alpha-quartz SiO<sub>2</sub>, Hg replacing Si, spin magnetic moments of 0 and 1 μB in charge states 0 and -1, respectively, metastable in charge state 0
functional: HSE06 + one-dimensional multiphonon theory
remark: a lower electronic state was found; other routes probably dominate; depends on where the coupling is taken; such values missed their lab check badly, and real capture can be far faster
σ<sub>p</sub>(T = 300 K) for direct multiphonon capture of a hole at a defect of charge -1: 7e-18 cm²
σ<sub>p</sub>(T = 150 K) for direct multiphonon capture of a hole at a defect of charge -1: 8.6e-18 cm²
σ<sub>p</sub>(T = 450 K) for direct multiphonon capture of a hole at a defect of charge -1: 8.6e-18 cm²
hole capture coefficient C<sub>p</sub> at 300 K by direct multiphonon capture, initial charge state -1: 4e-11 cm³/s
E<sub>a</sub>(σ<sub>p</sub>) near 300 K, q = -1 before capture: 0.00 eV

bare W(110), reaction Hf(NEtMe)4 → C12H31HfN4* + H* (by C-H scission; Hf(NEtMe)4 = tetrakis(ethylmethylamido)hafnium) at a full inhibitor layer of pyridine (bound by pyridine → C5H4N* + ½ H2; 4.7 per nm²), 1.48 nm² cell, gas at 10 Pa
functional: transition-state theory on optB88-vdW//r2SCAN+rVV10
remark: not checked against measurements; an unconfirmed saddle; assumes that the H is carried off; the inhibitors move aside, over an unknown barrier; with estimated vibrations
log10 of the net rate per site in s⁻¹ at 150 °C, for this reaction in the absence of competing ones: -21.1
log10 of the net rate per site in s⁻¹ at 250 °C, for this reaction in the absence of competing ones: -18.5
log10 of the net rate per site in s⁻¹ at 350 °C, for this reaction in the absence of competing ones: -16.7

1L H-MoSTe (S-Mo-Te, S side down) on 1L WSe<sub>2</sub> in the AbA BaB configuration, stacking listed bottom to top, anions in uppercase, layers strained to a common in-plane lattice constant
functional: HSE06 on r2SCAN+rVV10 geometries
remark: not checked against measurements
computed energy gap: 0.80 eV

surface-bound SiH on the Si-terminated (112) plane of tetragonal-phase WSi<sub>2</sub>, 1.24 nm² surface supercell
functional: r2SCAN+rVV10//rev-vdW-DF2
remark: not checked against measurements; the surface itself rearranges; lies above a mixture of thinner and denser layers in rev-vdW-DF2; may be far too high, as forms that rebuild the surface were set aside
adsorbate formation energy averaged over the layer, 7.2 nm⁻², with chemical potentials set by SiH<sub>4</sub>(g) and H<sub>2</sub>(g): -0.28 eV

gas-phase reaction IrI4 → IrI3 + I
functional: a collision-limit estimate on ωB97M(2)//PBE0-D3(BJ)
remark: not checked against measurements; a ground state's spin is unsure
log10(k∞,max/s⁻¹) at 200 °C: -2.3
log10(k∞,max/s⁻¹) at 300 °C: 1.0
log10(k∞,max/s⁻¹) at 400 °C: 3.4

amorphous InGaZnO4 of low density (4.75 g/cm³), O atom (bonded to 2 Ga and 1 Zn; 3.74 Å from the defect) at interstitial H (charge -1; as a hydroxyl; nearest metals Zn at 2.5 Å, In at 2.7 Å, In at 2.7 Å, Ga at 2.9 Å and Ga at 3.6 Å)
functional: HSE06 on r2SCAN geometries
remark: such values missed their lab check; a learned potential made the glass; it may ionize in a larger cell; metals trap two of the electrons, and in HSE06 such forms are almost never as stable as charge +1
¹⁷O quadrupole coupling constant (C_Q): 4.27 MHz

wurtzite ZnO with Be on 25% of the cation sites, (0001) film at +1% biaxial strain, one quasi-random Zn36Be12O48 cell, single domain
functional: PBEsol
remark: not checked against measurements
piezoelectric stress coefficient e<sub>33</sub>: 1.25 C/m2
piezoelectric stress coefficient e<sub>31</sub>: -0.48 C/m2
piezoelectric stress coefficient e<sub>15</sub>: -0.37 C/m2
piezoelectric stress constant e<sub>31</sub>,f of a clamped thin film: -1.06 C/m2

Σ89 (850)[001] symmetric tilt grain boundary in fcc Rh
functional: PBEsol
remark: not checked against measurements
separation energy: 4.28 J/m2

w-AlN, W replacing Al
functional: HSE06
remark: spin-orbit coupling matters here, and is left out; less sure for a partly filled d or f shell; the host's gap may be too narrow
ε(-/0) − E<sub>v</sub>: 4.65 eV
E<sub>c</sub> − ε(-/0): 0.94 eV
ε(2-/-) − E<sub>v</sub>: 5.11 eV
E<sub>c</sub> − ε(2-/-): 0.48 eV

the gas-phase reaction InCl3 → InCl2 + Cl
functional: a collision-limit estimate on ωB97M(2)//PBE0-D3(BJ)
remark: not checked against measurements
log10(k∞,max/s⁻¹) at 200 °C: -22.5
log10(k∞,max/s⁻¹) at 300 °C: -15.5
log10(k∞,max/s⁻¹) at 400 °C: -10.7

amorphous phase of In-Ga-Zn-O with 1:4:1 cation stoichiometry, Zn atom (bonded to 4 O; 2.51 Å from the defect) at interstitial H (charge -1; as H on metal; nearest metals Ga at 1.6 Å, Zn at 2.5 Å, Ga at 2.7 Å, In at 2.9 Å and In at 3.3 Å)
functional: HSE06 on r2SCAN geometries
remark: such values missed their lab check; a learned potential made the glass; usually not the lowest form at this charge
⁶⁷Zn NMR quadrupolar coupling parameter C_Q: -25.1 MHz

TiN (100), bare, reaction Ru(EtCp)2 → C14H17Ru* + H* (by C-H scission, on the surface's metal atoms; Ru(EtCp)2 = bis(ethylcyclopentadienyl)ruthenium) at a full inhibitor layer of N,N-dimethylaniline (bound by PhNMe2 → C8H10N* + ½ H2; 2.2 per nm²), 1.78 nm² supercell, gas pressure 10 Pa
functional: transition-state theory on r2SCAN+rVV10
remark: not checked against measurements; a higher saddle may lie on the way; with estimated vibrations
log10 k<sub>r</sub> (reverse reaction, k<sub>r</sub> in s⁻¹) at 250 °C: 5.2
log10 of the reactive sticking coefficient at 250 °C: -26.0

Al(OiPr)3 adsorbed on bare Cu(111), non-dissociative adsorption, θ = 0.67 nm⁻²
functional: r2SCAN+rVV10
remark: this method missed its lab check; counts from the monomer, though the vapour can be largely dimers
adsorption energy E<sub>ads</sub> (negative = exothermic): -2.27 eV

MoO<sub>2</sub>Cl<sub>2</sub>* → MoO<sub>2</sub>Cl* + Cl* on Mo(110) precovered with 10.7 H/nm², 1.12 nm² surface supercell
functional: harmonic transition-state theory on rev-vdW-DF2
remark: this method missed its lab check on clean surfaces' barriers; the layer rearranges into a higher form than its reference, and a lower one may exist; it may split as it lands; may be too fast, as any rise to the separated fragments isn't counted
log10(k<sub>1</sub>/s⁻¹), forward step, T = 200 °C: 8.4
log10(k<sub>1</sub>/s⁻¹), forward step, T = 300 °C: 9.2
log10(k<sub>1</sub>/s⁻¹), forward step, T = 400 °C: 9.7

removal of one neutral OH fragment from the free MoOCl(OH)⁻ ion to leave MoOCl⁻
functional: ωB97M-V//ωB97X-D3(BJ)
remark: not checked against measurements; a ground state's spin is unsure
energy of dissociation at 0 K: 4.73 eV

β-Ga2O3 in C2/m, Ca on Ga's site, octahedral Ga site, charge -1, no free-carrier scattering, 1e20 defects/cm³
functional: PBEsol (partly with r2SCAN force constants) + T-matrix and Boltzmann transport
remark: the same calculation in r2SCAN missed its lab check on dopants that give free carriers; the defect's scattering is probably a little low
mean phonon-defect scattering rate at 1.5 THz (force-constant perturbation only): 1.9 ns⁻¹
mean phonon-defect scattering rate at 2 THz (force-constant perturbation only): 9.0 ns⁻¹
mean phonon-defect scattering rate at 3 THz (force-constant perturbation only): 69 ns⁻¹
mean phonon-defect scattering rate at 4 THz (force-constant perturbation only): 56 ns⁻¹
mean phonon-defect scattering rate at 6 THz (force-constant perturbation only): 44 ns⁻¹

Si<sub>0.5</sub>Ge<sub>0.5</sub>(100)-(2×1) with one F per dimer atom, etch step (*Si)GeF3 + *Si-F → *Si + *Si + GeF4(g) (GeF4 leaving, with a neighbour's F; once the site has reacted with 2 F2), reactant-state bonds at one Ge centre: r(Ge–F) = 1.70/1.74/1.75 Å, r(Ge–Si) = 2.38 Å, cell area = 1.22 nm²
functional: RPBE//r2SCAN+rVV10
remark: r2SCAN+rVV10 missed its lab check on barriers; a higher saddle may lie on the way; a lower path may exist; one random arrangement of the alloy; other bonds change too; the saddle covers only a later part of the step; the saddle covers only part of the step
reverse barrier height referenced to an intermediate: 0.74 eV

XeF<sub>2</sub> adsorption on OH- and H-covered Si(100)-2×1, one OH and one H per dimer, all OH on the same side of the row, non-dissociative adsorption, θ = 0.85 nm⁻²
functional: ωB97M-V//r2SCAN+rVV10
remark: not checked against measurements; at best metastable, as a reacted form is lower in r2SCAN+rVV10
adsorption energy E<sub>ads</sub> (negative = exothermic): -0.45 eV

a free-standing (010) film of 6 cation layers cut from polar orthorhombic (Pca21) Hf0.5Zr0.5O2, polar axis c, Hf and Zr in alternate planes, with 1 H2O taken up on each face per 27 Å² cell
functional: r2SCAN+rVV10
remark: not checked against measurements
film-center polar displacement along the bulk polar direction divided by the bulk polar displacement: 109 %
in-plane polar displacement of cations relative to anions at the film centre (magnitude): 0.316 Å
mid-film cation–anion polar displacement (out-of-plane magnitude): 0.000 Å

bare W(110) surface relative to amorphous SiO<sub>2</sub> with 4.1 OH nm⁻², initial uptake of (cyclopentadienyl)tris(dimethylamido)hafnium after the inhibitor butyl(dimethylamino)dimethylsilane (100 Pa; a full layer wherever it stays), 10 Pa precursor partial pressure
functional: transition-state theory on optB88-vdW//r2SCAN+rVV10 (no better than guessing on published processes)
remark: r2SCAN+rVV10 missed its lab check on sticking probabilities; first steps on ideal surfaces, not a film's selectivity; one patch of a glass that a learned potential made; the slab has a lower form; this approach missed its lab check on selectivity; uptake on SiO2 is rough; uptake on W(110) is rough
log10(R_W(110)/R_SiO<sub>2</sub>) for uptake at 150 °C: -8.1
log10(R_W(110)/R_SiO<sub>2</sub>) for uptake at 250 °C: -7.1
log10(R_W(110)/R_SiO<sub>2</sub>) for uptake at 350 °C: -6.4

reaction 3 Mo(PF3)6(g) + 2 SiHCl3(g) → Mo3Si(s) + SiCl4(g) + 18 PF3(g) + 2 HCl(g)
functional: optB88-vdW//rev-vdW-DF2
remark: this method missed its lab check, putting depositions too far uphill
electronic reaction energy ΔE<sub>r</sub>: 10.01 eV
reaction Gibbs energy at 200 °C with all gaseous species at partial pressures of 1 bar: -3.70 eV
reaction Gibbs energy at 300 °C with all gaseous species at partial pressures of 1 bar: -6.28 eV
reaction Gibbs energy at 400 °C with all gaseous species at partial pressures of 1 bar: -8.81 eV

β-Si<sub>3</sub>N<sub>4</sub>, interstitial Si, spin magnetic moments of 1 and 0 μB in charge states -3 and -4, respectively, metastable in charge state -4
functional: r2SCAN
remark: an unsure charge correction; this method missed its lab check
ε(4-/3-) − E<sub>v</sub>: 4.95 eV
E<sub>c</sub> − ε(4-/3-): 0.04 eV

amorphous phase of In-Ga-Zn-O with 1:1:4 cation stoichiometry, Zn atom (bonded to 4 O; 3.95 Å from the defect) at an O vacancy holding one H (charge -1; as H on metal; the missing O was bonded to 2 Ga and 1 Zn; nearest metals Ga at 1.8 Å, Zn at 1.9 Å, Ga at 2.7 Å, Ga at 3.1 Å and Ga at 3.4 Å)
functional: LAK on r2SCAN geometries
remark: such values missed their lab check; a learned potential made the glass; it may ionize in a larger cell; metals trap two of the electrons, and in HSE06 such forms are almost never as stable as charge +1; the sign means little, as η is near 1
⁶⁷Zn NMR quadrupolar coupling parameter C_Q: -12.8 MHz

extra La atom in organosilicate glass (SiCOH) whose bridges are one-quarter CH<sub>2</sub>, +1 charge state, Fermi level at the middle of the gap, averaged over supercells using the most stable site in each
functional: r2SCAN+rVV10 on r2SCAN geometries
remark: not checked against measurements; the glass is a bond-switching model
solution energy referenced to bulk La: -0.61 eV
insertion energy relative to an isolated La atom: -4.82 eV